Within AM05, a two-dimensional crystal of NbSnS$_4$ is found to have a work function φ of 5.6 eV.
Within MACE-MPA-0 (machine-learned potential), LaNi2BO6 (R32) (remark: doubtful: it relaxed to a cell whose proportions differ from the given one's by over 8%) is found to have a VRH shear modulus G of 38.49 GPa, an E$_{VRH}$ of 104.9 GPa, an elastic constant C$_{11}$ of 266.4 GPa, an elastic constant C$_{12}$ of 153.9 GPa, an elastic constant C$_{13}$ of 60.73 GPa and an elastic constant C$_{33}$ of 152.2 GPa.